Computed values

When the (10-10) face of Hf3Ir2RhAl3 (P-62m) (18.6-Å-thick slab) is calculated with DFT (LDA), the electronic density of states near the Fermi level (within about 0.2 eV) is 0.619 states/eV per atom.

When the (10-10) face of Y6MoSb2 (P-62m) (7.0-Å-thick slab) is calculated with DFT (PBEsol), the electronic density of states near the Fermi level (within about 0.2 eV) is 0.849 states/eV per atom.

When the (1 0 0) face of In5Cl3I2 (C2/m) (19.0-Å-thick slab) is calculated with hybrid DFT (HSE06), the calculated min. direct gap is 2.275 eV.

When K2PtI4 (P4/mmm) is calculated with TPSS, the average electron effective mass is 0.58 m0.